r²SCAN molecular dynamics predicts that one impact of a neutral 50 eV Ar atom on chlorinated monoclinic HfO2(-111), with 2.3 terminal Cl and 6.9 bridging Cl per nm² (incident along the normal, aimed at a point 0.1 Å from the highest Hf atom, on a line that passes 0.10 Å from Hf at the top and 1.27 Å from O 1.5 Å below the top, slab at 0 K) (remark: one trajectory, not a mean) has a maximum Cl recoil energy in the slab of 1.73 eV.